Calculated properties

| Formula | System | Method | Remark | Thermochemical threshold at 0 K [eV] |
|---|---|---|---|---|
| the gas-phase dissociative ionization e⁻ + HNsBu2 → CH3CHNHCH(CH3)CH2CH3 + C2H5⁺ + 2 e⁻ | parent molecule: di-sec-butylamine | CCSD(T)//ωB97X-D3(BJ) | - | 11.49 |
| gas-phase dissociative electron attachment e⁻ + AlF3(PMe3) → AlF2(PMe3)⁻ (as loosely held pieces) + F | - | CCSD(T)//ωB97X-D3(BJ) | not checked against measurements | 5.89 |
| gas-phase dissociative ionization e⁻ + YCl2(NMe2) → YCl2⁺ + NMe2 + 2 e⁻ | - | r2SCAN-D4//ωB97X-D3(BJ) | not checked against measurements | 10.13 |
| the gas-phase dissociative electron attachment e⁻ + Cu(allyl)2 → Cu(allyl)⁻ + allyl | - | ωB97M-V//ωB97X-D3(BJ) | not checked against measurements | 0.80 |
| the gas-phase ion-pair formation e⁻ + Ti(OMe)3(OSiMe3) → Ti(OMe)2(OSiMe3)⁺ + OCH3⁻ + e⁻ | - | PBE0-D3(BJ)//ωB97X-D3(BJ) | not checked against measurements | 9.06 |
| gas-phase dissociative ionization e⁻ + CoCp(SMe2) → Co(SMe2)⁺ + Cp + 2 e⁻ | - | PBE0-D3(BJ)//ωB97X-D3(BJ) | not checked against measurements | 9.29 |
| gas-phase dissociative electron attachment e⁻ + Hf(NMe2)3(OSiH3) → Hf(NMe2)2(OSiH3)⁻ + NMe2 | - | B2GP-PLYP-D3(BJ)//ωB97X-D3(BJ) | not checked against measurements | 3.79 |
| gas-phase dissociative ionization e⁻ + Pd(OH)(dmap) → Pd(OH)⁺ + dmap + 2 e⁻ | dmap: 1-dimethylamino-2-propoxo | ωB97M-V//ωB97X-D3(BJ) | not checked against measurements; the double hybrid and the other functionals disagree | 11.92 |
| dissociative electron attachment to gas-phase SbCl3(py) yielding Cl⁻ and SbCl2(py) | py: pyridine | PBE0-D3(BJ)//ωB97X-D3(BJ) | not checked against measurements | -0.07 |
| gas-phase ion-pair formation e⁻ + SiF3(iPr-amd) → SiF2(iPr-amd)⁺ + F⁻ + e⁻ | iPr-amd: N,N'-diisopropylacetamidinato | B2GP-PLYP-D3(BJ)//ωB97X-D3(BJ) | not checked against measurements | 8.01 |
| gas-phase ion-pair formation e⁻ + RhCp(CO)(thf) → Rh(CO)(thf)⁺ + Cp⁻ + e⁻ | thf: tetrahydrofuran | r2SCAN-D4//ωB97X-D3(BJ) | not checked against measurements; a ground state's spin is unsure | 7.97 |
| the gas-phase dissociative ionization e⁻ + As(NEtMe)2(OH) → As(NEtMe)2⁺ + OH + 2 e⁻ | - | r2SCAN-D4//ωB97X-D3(BJ) | not checked against measurements | 9.17 |